Simulation summary

At the DFT (PBEsol) level, a neutral vacant Hf site (VHf) in HfGe [No. 225] (cell size N_atoms = 32) shows an electronic density of states near the Fermi level (within about 0.4 eV) of 0.324 states/eV per atom. At the DFT-LDA level, Pb replacing Al (PbAl) (site 2 of 3) in ordered In₀.₅Al₁.₅BAs₃ [No. 1] (substitution level 1/6) (remark: doubtful: it includes the strain energy of another functional's geometry) shows a substitution energy E_sub of 2.2 eV. At the DFT (r2SCAN) level, a CoRh₈(0 0 1) slab [No. 139] (7.5 Å thick film) (remark: not the ground state) shows a total magnetic moment per atom of 0.7 μ_B/atom. At the r²SCAN+D3(BJ) level, Ga₂SrS₄ [No. 97] shows a lowest photon energy hν with α ≥ 10 μm⁻¹ of 4.081 eV, a reflectance at 589 nm of 16.94 %, a real part of the complex refractive index at 589 nm of 2.399, a 589 nm extinction coefficient of 0.000, a real part of the complex refractive index at 193 nm of 2.913 and a 193 nm extinction coefficient of 1.782. At the DFT (r2SCAN) level, a Zr₂N₂O(1 0 0) slab [No. 12] (15.6 Å thick film) shows a VBM depth below vacuum of 3.9 eV. According to hybrid DFT (HSE06), a Co₄Ir₃(0 0 1) slab [No. 2] (11.6 Å thick film) has an electronic density of states near the Fermi level (within about 0.2 eV) of 0.402 states/eV per atom. At the rVV10 level, a sheet of TaZr₃Se₈ [No. 12] (1-layer-thick film) shows an electronic density of states near the Fermi level (within about 0.2 eV) of 0.335 states/eV per atom. According to BLYP, a PdSrP(112̄0) slab [No. 194] (6.1 Å thick film) has an electronic density of states near the Fermi level (within about 0.2 eV) of 0.985 states/eV per atom. According to AM05, Sr replacing K (SrK) (site 1 of 2) in TlScK₂Cl₆ [No. 146] (substitution level 1/8) has a M_tot per cell of 1 μ_B and a maximum site-projected spin moment of 0.240 μ_B. According to MGGAC, Br replacing Te (BrTe) (next to 3 Sc) in Sc₂GeSb₂Te₇ [No. 164] (substitution level 1/21) (remark: doubtful) has a M_tot per cell of 1 μ_B and a maximum site-projected spin moment of 0.204 μ_B. At the PET-OMat-S (machine-learned potential) level, a neutral Ag-on-Au antisite defect (AgAu) (site 4 of 5) in Ag₃Au₁₂Pd [No. 123] (relative to the pure elements, supercell of 32 atoms) shows a formation energy E_f of -0.1 eV. At the DFT (PBEsol) level, a neutral Se vacancy (4-fold site) in Bi2Se3 [P-1] (30-atom cell, Bi-rich) shows a formation energy E_f of 1.0 eV. According to BLYP, Sn replacing In (SnIn) in In₂RuY₆ [No. 157] (substitution level 1/6) (remark: doubtful: it includes the strain energy of another functional's geometry) has a substitution energy E_sub of -0.7 eV. According to DFT (PBEsol), Ga₂Co₂Sr [No. 139] has an electronic density of states near the Fermi level (within about 0.2 eV) of 0.422 states/eV per atom, a Hill shear modulus of 38.26 GPa, a Young's modulus (Voigt–Reuss–Hill average) of 97.44 GPa, an elastic stiffness constant C11 of 144.9 GPa, an elastic stiffness constant C12 of 42.86 GPa and an elastic stiffness constant C13 of 50.93 GPa. According to SCAN+rVV10, La replacing Y (LaY) in Zn₄Sc₂YMg [No. 166] (25% La substitution) has an electronic density of states near the Fermi level (within about 0.4 eV) of 0.589 states/eV per atom. At the DFT (PBEsol) level, a neutral Te vacancy (3-fold site) in Cr4AlTe8 [F-43m] (26-atom cell, from the pure elements) shows a formation energy E_f of 1.8 eV. At the DFT (r2SCAN) level, Ag replacing Cu (AgCu) in HfCuScSe₄ [No. 74] (substitution level 1/4) shows a substitution energy E_sub of 0.2 eV. At the r²SCAN+SOC level, an Al₉TaTi₂(1 0 0) slab [No. 12] (20.5 Å thick film) shows an E_vac − EF of 4.3 eV. According to r²SCAN+SOC, As substituting for Ge (site 1 of 6) in Ge11Si [C2] (1 in 44) (remark: doubtful: it includes the strain energy of another functional's geometry) has a substitution energy E_sub of 0.5 eV. According to DFT (PBEsol), a (110) film of ZnCaBa (~11 Å thick, outermost Ba replaced by La) has an electronic density of states near the Fermi level (within about 0.2 eV) of 1.203 states/eV per atom. According to hybrid DFT (HSE06), a Sb₄Te₃(112̄0) slab [No. 166] (10.8 Å thick film) has a calculated energy gap of 0.0 eV. At the DFT (PBEsol) level, chalcopyrite CuAlSe2 [I-42d] shows an effective mass of electrons of 0.11 m0. According to AM05, delafossite AgInO2 [R-3m] has a calculated energy gap of 0.3 eV. Experiment gives AgInO2 (R-3m) a band gap of 1.9 eV (α, delafossite). At the hybrid DFT (HSE06) level, LaBaGe₂ [No. 63] shows a calculated energy gap of 0.0 eV. At the mBEEF level, a neutral vacant Ba site (VBa) in Rh₂BaB₂ [No. 139] (relative to the pure elements, supercell of 25 atoms) (remark: doubtful: it includes the strain energy of another functional's geometry) shows a formation energy E_f of 2.5 eV. At the DFT (PBEsol) level, a neutral vacant Si site (VSi) (site 7 of 8) in SnSi₈C [No. 8] (relative to the pure elements, supercell of 30 atoms) (remark: doubtful: a reported test of magnetic order or of stability may not show what is said of it) shows a formation energy E_f of 1.0 eV. At the hybrid DFT (HSE06) level, a neutral Hf-on-Pt antisite defect (HfPt) in AlPt₂Hf₂Sb [No. 43] (relative to the pure elements, supercell of 24 atoms) (remark: doubtful: it includes the strain energy of another functional's geometry) shows a formation energy E_f of 7.7 eV. At the DFT (PBEsol) level, GeSb₂Se₂Te₂ [No. 166] shows a volume per atom of 26 Å3/atom. According to DFT (r2SCAN), Al₂Ga₃BAs₆ [No. 8] has a formation enthalpy of -0.4 eV atom⁻¹. At the r²SCAN+rVV10 level, a LaOH(1 1 0) slab [No. 216] (9.9 Å thick film) shows a calculated energy gap of 3.6 eV. According to optB88-vdW, Al₄CuNiCo₂ [No. 38] has an electronic density of states near the Fermi level (within about 0.4 eV) of 0.491 states/eV per atom. According to MS-PBEl, ThOsSi3 [I4mm] has an electronic density of states near the Fermi level (within about 0.2 eV) of 0.355 states/eV per atom.